rhombohedral BaIn₂Sn₉ (R3̄m)
functional: r2SCAN
magnitude of C_Q(In): 117 MHz
highest In NQR frequency: 19.5 MHz

tetragonal Ti₅Ir₄Cu (P4/mmm)
functional: r2SCAN
C_abs/V of a small sphere in water (400–700 nm): 11 μm²/μm³
C_abs/V of a small sphere in water (700–1350 nm): 7.4 μm²/μm³

hexagonal SrPt₂Si (P6₂22)
functional: r2SCAN
main component V_zz of the EFG tensor at Sr: 5.48 ×10²¹ V/m²
EFG asymmetry parameter η at the Sr site: 0.69
magnitude of C_Q(Sr): 40.4 MHz
highest Sr NQR frequency: 6.47 MHz
main component V_zz of the EFG tensor at Si: -4.14 ×10²¹ V/m²
EFG asymmetry parameter η at the Si site: 0.55

rhombohedral PuGeF₆ (R3̄m)
functional: r²SCAN+U
computed energy gap: 1.2 eV

orthorhombic Nb₂Co₇ (Fmmm)
functional: r2SCAN
total magnetic moment per atom: 1.1 μB per atom

tetragonal Ca₂MnPt₄Si₃ (P4̄m2)
functional: r2SCAN
NN Pt–Si separation: 2.35 Å
NN Mn–Pt separation: 2.51 Å
NN Ca–Pt separation: 3.19 Å

orthorhombic CeCoCd (Cmcm)
functional: r2SCAN
number of electrons in occupied 5d states per Ce atom: 2.9
occupied Ce 5d band centre relative to E_F: -2.31 eV
number of electrons in occupied 4f states per Ce atom: 1.1
occupied Ce 4f band centre relative to E_F: -1.12 eV
number of electrons in occupied 3d states per Co atom: 7.9
occupied Co 3d band centre relative to E_F: -1.83 eV

monoclinic NbV₂Se₄ (C2/m)
functional: r²SCAN shifted to the HSE06 gap
refractive index n at 57° from [010] (λ = 589 nm): 3.07
refractive index at 589 nm at 45° to the c axis: 3.26
refractive index n at 31° from [100] (λ = 589 nm): 3.76

orthorhombic ZrTi₂Mn (Immm)
functional: r2SCAN
average Bader volume per Zr atom: 17.1 Å³
average Bader volume per Ti atom: 14.3 Å³
average Bader volume per Mn atom: 21.3 Å³

monoclinic ordered YSe₀.₂S₀.₈ (C2/m)
functional: r2SCAN
daylight transmittance of a 10 nm film: 75 %
width of the hyperbolic region: 0.00 eV
⟨ε_2^inter⟩ (800–2500 nm): 14

MnNi3 (P63/mmc)
functional: r2SCAN
interband contribution to ε_2 at 0.5 eV: 29
interband contribution to ε_2 at 0.75 eV: 27
interband contribution to ε_2 at 1 eV: 32
interband contribution to ε_2 at 1.25 eV: 36
interband contribution to ε_2 at 1.5 eV: 28
interband contribution to ε_2 at 2 eV: 24

Ba(BrO3)2 (C2/c)
functional: r2SCAN
elastic modulus c44: 20.4 GPa
elastic modulus c55: 18.1 GPa
elastic modulus c66: 22.0 GPa
elastic modulus c15: 4.3 GPa
elastic modulus c25: -6.4 GPa
elastic modulus c35: 5.2 GPa

monoclinic Li₃CeNp₂S₆ (C2/m)
functional: r2SCAN
formation energy relative to the convex hull: 30 meV per atom
cohesive energy: 4.88 eV per atom
ρ: 5.20 g/cm^3

orthorhombic NiSbO₄ (Imma)
functional: r²SCAN+U
electron effective mass along [100]: 1.4 m0
m_e*[010]: 6.6 m0
effective electron mass in the c direction: 8.0 m0

Cs3Tl2MgBr9 (P-3m1)
functional: r²SCAN+rVV10
heat of formation: -1.5 eV per atom

monoclinic Ca(OH)₂ (calcium dihydroxide) (C2/c)
functional: r2SCAN
number of electrons in occupied 2p states per O atom: 5.2
occupied O 2p band center relative to the valence band maximum: -1.81 eV
number of electrons in occupied 1s states per H atom: 0.3
occupied H 1s band center relative to the valence band maximum: -4.73 eV